Calculated properties

Within DFT-HSE06, the Y_Hf-Ta_Hf associate in monoclinic HfO2 in P21/c (charge +1, spin 1/2, about C1 symmetry, nucleus: Ta with 7 O at 1.90 to 2.20 Å, part of the defect, 3.71 Å from the atom with the most spin) is found to have a local spin population from Voronoi analysis of -0.001 electrons, an integrated s spin density inside the atomic PAW sphere of -0.001 electrons and an integrated d spin density inside the atomic PAW sphere of -0.001 electrons.